Computed values

| formula | system | theory | remark | Rh 3d5/2 core-level binding energy relative to EF (calibrated against one experimental peak) [eV] | Rh 3d5/2 CLS relative to the substrate component [eV] |
|---|---|---|---|---|---|
| bare Rh(111) | surface Rh atom (bonded to 9 Rh, and to S of the adsorbate; 0.1 Å above the adsorbate-free surface's top heavy atom; one of 2 alike) beside intact adsorbed H2S, coverage 1.01 per nm² | RPBE ΔSCF on r2SCAN+rVV10 geometries | at best metastable, as a reacted form is lower | 307.05 | -0.17 |